{"compound": "natrochalcite-type RbCu2H3Se2O10", "method": "DFT (r2SCAN)", "electron effective mass along b [m0]": 20, "me* (⊥ bc) [m0]": 22, "me*[001] [m0]": 37}
{"compound": "Bi4 Mg10 Pt1", "space_group": "I4/m, No. 87", "method": "r2SCAN+rVV10", "in-plane (ab) electron effective mass [m0]": 0.13, "me*[001] [m0]": 0.12}
{"compound": "MnH2P2O7", "space_group": "C2/c", "method": "r2SCAN+U", "electron effective mass along b [m0]": 0.50, "electron eff. mass (5° off the (100) normal) [m0]": 0.51, "electron m* at 5° relative to the c axis [m0]": 0.53}
{"compound": "AlCl3", "space_group": "R-3", "method": "r2SCAN+rVV10", "in-plane (ab) electron effective mass [m0]": 1.4, "me*[001] [m0]": 1.4}
{"compound": "I6 K2 Te1", "space_group": "P21/c, No. 14", "method": "r2SCAN+rVV10", "electron effective mass along b [m0]": 0.58, "me* at 4° from the ab-plane normal [m0]": 0.72, "conduction-band effective mass at 4° from the a axis [m0]": 1.2}
{"compound": "O6 P1 Pb1 V1", "space_group": "P21/c, No. 14", "method": "DFT (r2SCAN)", "electron m* at 11° relative to the c axis [m0]": 23, "electron effective mass along b [m0]": 25}
{"compound": "TiVO4", "space_group": "P21/c", "method": "r2SCAN+U", "me*[001] [m0]": 0.53, "electron effective mass along b [m0]": 2.2}
{"compound": "Np1 O6 Pa1 Rb1", "space_group": "Imma, No. 74", "method": "DFT (r2SCAN)", "electron effective mass along b [m0]": 1.6, "me*[001] [m0]": 26, "me* along a [m0]": 30}
{"compound": "Mg14TiVO16", "space_group": "Pmmm", "method": "r2SCAN+U", "electron effective mass along b [m0]": 0.36, "me*[001] [m0]": 0.38, "me* along a [m0]": 0.38}
{"compound": "Br6 Ca2 Sr1", "space_group": "C2/m, No. 12", "method": "r2SCAN+rVV10", "electron effective mass along b [m0]": 0.64, "me* at 16° from the ab-plane normal [m0]": 0.81, "conduction-band effective mass at 16° from the a axis [m0]": 1.1}
{"compound": "As1 Na1 Nb2 O8", "space_group": "P21/c, No. 14", "method": "DFT (r2SCAN)", "conduction-band effective mass at 19° from the a axis [m0]": 2.7, "me* at 19° from the ab-plane normal [m0]": 6.9, "electron effective mass along b [m0]": 16}
{"compound": "GaAlSb2", "space_group": "I-42d", "method": "r2SCAN+rVV10", "in-plane (ab) electron effective mass [m0]": 0.17, "me*[001] [m0]": 0.18}
{"compound": "CsZnVCl6", "space_group": "C2", "method": "r2SCAN+U+rVV10", "electron effective mass along b [m0]": 15, "electron eff. mass (18° off the (100) normal) [m0]": 26}
{"compound": "C10H8N6", "space_group": "P21/c, No. 14", "method": "r2SCAN+rVV10", "electron effective mass along b [m0]": 1.4, "conduction-band effective mass at 3° from the a axis [m0]": 6.2, "me* at 3° from the ab-plane normal [m0]": 33}
{"compound": "Rb2NdSmS4", "space_group": "P2/m", "method": "r2SCAN+rVV10", "me* at 4° from the ab-plane normal [m0]": 0.72, "electron mass transverse to that direction [m0]": 0.52}
{"compound": "ordered Rb0.5Na1.5Ga2Se3", "space_group": "C2/m, No. 12", "method": "r2SCAN+rVV10", "electron eff. mass (5° off the (100) normal) [m0]": 0.20, "electron effective mass along b [m0]": 0.21, "electron m* at 5° relative to the c axis [m0]": 0.37}